## LaCl3(10-10), reaction La* + 3 Cl* + 3 Hacnac(g) → La vacancy + La(acnac)3(g) + 3 HCl(g) (acnac = 4-iminopent-2-en-2-olate) at a top La atom (originally bonded to 8 Cl), 1.96 nm² cell
rev-vdW-DF2//r²SCAN+rVV10 results
remark: r2SCAN+rVV10 missed its lab check on which materials etch
net reaction energy per atom removed: 4.84 eV

## the product complex of the gas-phase ligand exchange WH2Cp2 + TiCl4 → WHCp2Cl + TiHCl3, singlet
ωB97X-D3(BJ) results
r_W–H (bond cleaved in the reaction): 3.13 Å
Mayer bond order for the tungsten–hydrogen bond that undergoes cleavage in the reaction: 0.04
r_Ti–Cl (bond cleaved in the reaction): 2.48 Å
Mayer bond order for the titanium–chlorine bond that undergoes cleavage in the reaction: 0.56
d(W–Cl) for the bond formed by the reaction: 2.46 Å
tungsten-chlorine bond order from Mayer analysis for the bond that the reaction forms: 0.63

## trimolybdenum silicide (space group No. 223), dissolved Rh, rich limits set by the pure elements or spontaneous vacancies, ignoring other compounds
PBEsol on r²SCAN geometries results
remark: the same calculation in r2SCAN missed its lab check; this route is in doubt
Mo-rich equilibrium activation enthalpy of diffusion via V_Mo, with its most stable site as the zero of energy: 5.29 eV
activation energy for Mo-vacancy-mediated diffusion at equilibrium under Si-rich conditions, referenced to the most stable site: 4.02 eV

## zinc-blende ZnTe, Ga incorporated on the Zn sublattice, charge +1, no free-carrier scattering, 1e20 defects/cm³
PBEsol (partly with r²SCAN force constants) + T-matrix and Boltzmann transport results
remark: the same calculation in r2SCAN missed its lab check on dopants that give free carriers; the defect's scattering is probably a little low
average phonon-defect relaxation rate 1/τ at 0.5 THz, force-constant change only: 0.019 ns⁻¹
average phonon-defect relaxation rate 1/τ at 1 THz, force-constant change only: 0.44 ns⁻¹
average phonon-defect relaxation rate 1/τ at 1.5 THz, force-constant change only: 8.0 ns⁻¹
average phonon-defect relaxation rate 1/τ at 2 THz, force-constant change only: 7.0 ns⁻¹

## F dopant at the O site of amorphous In-Ga-O with cation ratio In:Ga = 1:1, at an O site originally bonded to Ga at 1.88 Å, Ga at 1.90 Å, In at 2.18 Å
HSE06 results
remark: a learned potential made the glass; not checked against measurements; one site in one model; one of its charges may have a lower form; a lower form exists; may include the glass's own relaxation; it settled at another place or with other bonds
(1-/1+) thermodynamic transition level below the conduction band edge: -0.94 eV

## diamond cubic silicon, Ga at a substitutional site adjacent to Au at a substitutional site, charge -1, spin 1/2, about Cs symmetry, nucleus: Si with 4 Si at 2.36 Å, 3.83 Å from the atom with the most spin, mean of 2 alike
PBEsol on HSE06 geometries results
integrated spin magnetization in the atom's Voronoi volume: 0.031 electrons

## nickel monosilicide (space group No. 62), As-H pair (As on Si's site and interstitial H), MnP type structure, 96-site supercell, 3.39 Å apart, sharing no host neighbours, H beside 3 Ni and 2 Si
r²SCAN results
relaxation volume change ΔV_rel on pairing: 0.1 Å3
greatest distance moved by a host atom: 0.15 Å
Bader charge on As: -0.12 e
nearest As–Ni separation: 2.29 Å
off-center displacement of As: 0.02 Å
Bader charge on H: -0.28 e

## monolayer GaInSSe2 in the α-In2Se3 structure (bottom to top: Se-Ga-S-In-Se), the polar form is the one with its fourfold metal below, in the reversed form with its fourfold metal above, on the polar form's lattice
GGA-PBEsol results
remark: not checked against measurements
valence-band maximum (VBM) vs. vacuum above the slab: -5.348 eV
E_C − E_vac,top: -3.927 eV

## α-cristobalite SiO2(101) with a single-silanol density of 4.9 nm⁻², band of the C-C stretch of CH bonded to two C and Ru (mixed with the bend of CH bonded to two C and Ru; the higher in wavenumber of 2 such; one mode per cell) at the reacting site after the step O-H* + Ru(EtCp)(dmpd) → O-Ru(EtCp)* + Hdmpd (dmpd = 2,4-dimethylpentadienyl), 1.6 nm² cell
r²SCAN+rVV10 results
remark: the product may have lower forms
band composition (share of the assigned motion): 32 %

## the reaction Ti(CH3CH(CH3)O)4* → Ti(CH3CH(CH3)O)3* + CH3CH(CH3)O* on Si/Ti-terminated Ti5Si3(0001)
r²SCAN+rVV10//rev-vdW-DF2 results
remark: this method puts whole depositions too far uphill; run without spin, with rev-vdW-DF2's change with spin added; the program warned about an electronic state
energy of reaction with all species adsorbed separately: -1.68 eV

## amorphous oxide of In and Ga in the atomic ratio 1:2, O atom (bonded to 3 In and 1 Ga; 3.90 Å from the defect) at an O vacancy holding two H (charge +2; as one H on metal and a hydroxyl; the missing O was bonded to 3 Ga; nearest metals Ga at 2.0 Å, Ga at 2.1 Å, Ga at 2.3 Å, Ga at 2.8 Å and Ga at 3.1 Å)
HSE06 on r²SCAN geometries results
remark: such values missed their lab check; a learned potential made the glass
nuclear quadrupole coupling constant C_Q of ¹⁷O: 1.46 MHz

## gaseous NbHEt4⁻, doublet, anion of: tetraethylhydridoniobium
ωB97X-D3(BJ) results
vibrational zero-point energy: 7.097 eV

## reaction Ti(CH3NCH2)(N(CH3)2)2(Cp)* → Ti(N(CH3)2)2(Cp)* + CH3NCH2* on Si-terminated TiSi(210) (axes b < c < a)
r²SCAN+rVV10//rev-vdW-DF2 results
remark: this method puts whole depositions too far uphill
energy of reaction with all species adsorbed separately: -1.38 eV

## 2H-aluminum nitride, Zr incorporated on the Al sublattice adjacent to Mg incorporated on the Al sublattice, charge +1, spin 1/2, about Cs symmetry, nucleus: N with 3 Al at 1.91 Å and 1 Mg at 2.18 Å, with the most spin
r²SCAN on HSE06 geometries results
remark: in a test radical the isotropic part was over 25% off the all-electron value
¹⁴N Fermi contact hyperfine constant: 30.7 MHz
axial part b of the ¹⁴N hyperfine interaction (A∥ = a_iso + 2b): 26.3 MHz

## (Al, W) co-doped monoclinic HfO2 (P21/c) with 12.5% Al and 6.25% W on the cation sites, stress-free, one quasi-random Hf26Al4W2O64 cell
HSE06 on r²SCAN+rVV10 geometries results
remark: not checked against measurements
theoretical bandgap energy (counting any defect levels): 3.91 eV

## iodine transfer from adsorbed SiFI2 to the Si-terminated HfSi(210) surface (b < c < a setting) to form adsorbed SiFI
harmonic transition-state theory on RPBE//rev-vdW-DF2 results
lg(k_fwd/s⁻¹) at 200 °C: 11.7
lg(k_fwd/s⁻¹) at 300 °C: 11.9
lg(k_fwd/s⁻¹) at 400 °C: 12.0
log10 of the site-normalized backward rate constant in s⁻¹ at unit coverages, 300 °C: 11.0